Computed values

PET-OMat-S+D3(BJ) (machine-learned potential) run on β-Al2TiO5 (No. 63), Ta_Ti, 1 in 6 finished: substitution energy = 1.09 eV
r²SCAN+D3(BJ)-ATM run on SrMg4AgZn2 (No. 166) finished: electronic density of states near the Fermi level (within about 0.4 eV) = 0.385 states/eV per atom
HSE06 run on ordered Ba0.5Sr0.5O2 (No. 47) (remark: doubtful: two programs disagree under PBEsol) finished: enthalpy of mixing ΔH_mix from the Immm end members SrO2 and BaO2 = 31.23 meV/atom
r2SCAN run on Sc5ZrSb6 (No. 12), Vac_Sc^× (site 3 of 3), 48-atom cell, from the pure elements finished: formation energy = 3.03 eV
r2SCAN run on Co2FeSi (Fm-3m), Zr substituting for Co, 1 in 16 finished: unit-cell parameter a = 5.659 Å, mean distance between the dopant and its 8 nearest neighbours = 2.570 Å, change in cell volume per atom = 3.206 %
MS2 run on ordered CdS0.125Se0.875 (No. 156), Vac_Cd^× (site 8 of 8), 48-atom cell, from the pure elements (remark: doubtful: it includes the strain energy of another functional's geometry) finished: formation energy = 3.96 eV
HSE06 run on Be3ZnCd2Se3Te3(10-10) surface (No. 157), 6.1 Å film finished: calculated lowest direct band-gap energy E_dir = 2.983 eV
vdW-DF-C09 run on Sr2Ca2S3O (No. 44) finished: orientationally averaged effective hole mass (harmonic average) = 0.759 m₀